crystal, symmetry, system, theory, remark, result, measured
AgCuAl2, No. 99, -, PBEsol, doubtful, density of states within about 0.4 eV of the Fermi level 0.397 states/eV per atom, -
Si3CGe2, No. 119, -, LDA, doubtful, density of states within about 0.2 eV of the Fermi level 0.070 states/eV per atom, -
ScAlN2, R-3m, "(11-20) surface, 7.6 Å film", PBE, -, ionization energy 3.7 eV, -
TaNbN2(100), No. 44, 4.4 Å slab, r²SCAN, doubtful: it includes the strain energy of another functional's geometry, surface energy 3.3 J/m2, -
fcc In(001), -, 11.7 Å slab, PBEsol, -, theoretical band gap 0.0 eV, "bulk In (phase not stated): band gap = 0 eV (a metal, no gap)"
Pb4Sn2SeSTe4, No. 8, -, PBEsol, -, volume 30 Å³/atom, -
Mg7CdZn2S6Se4, P1, -, PET-OMat-S (machine-learned potential), -, volume 24 Å³/atom, -
KLiTa2O6, No. 146, "neutral native O interstitial, 30-atom cell, chemical potentials of the pure elements", PBEsol, -, defect formation energy 0.9 eV, -
ZrTa2Si9C12, No. 157, -, WC, -, density of states within about 0.4 eV of the Fermi level 0.233 states/eV per atom, -
Co(111), No. 225, 10.0 Å slab, RPBE, doubtful: it includes the strain energy of another functional's geometry, surface energy 2.3 J/m2, "Co (Fm-3m): mean surface energy = 2.282 J/m² (high temperature, near melting point)"
Ge3N4, No. 220, "C on the N site, 1/16 substitution", PBE, -, lattice constant a 6.902 Å; mean distance from the doped site to its 3 nearest neighbours 1.919 Å; change in volume per atom 1.032 %, -
Bi2O2Te, No. 12, -, r2SCAN+D4, -, theoretical band gap 0.2 eV, -
B2 NiAl, -, "Pb on the Al site, 1/16 substitution", PBE, -, substitution energy 3.1 eV, -
Ir2Pb2O7, Fd-3m, "neutral Ir vacancy, 44-atom cell", LDA, "doubtful: the moment doesn't fit the electron count, so bands are partly filled on this k-mesh", net spin moment of the cell 2.592 μB; largest spin moment on one atom 0.346 μB, -
SnSi7C8, No. 216, -, MACE-MPA-0 (machine-learned potential), -, Poisson's ratio (Hill average) 0.220; Vickers hardness (empirical estimate) 20.72 GPa; longitudinal speed of sound in a polycrystal 9.996 km/s; transverse speed of sound in a polycrystal 5.990 km/s; elastic Debye temperature 882.8 K, -
Zn4S2SeTe(010), No. 8, 6.1 Å slab, HSE06@PBE, -, theoretical smallest direct gap 2.978 eV, -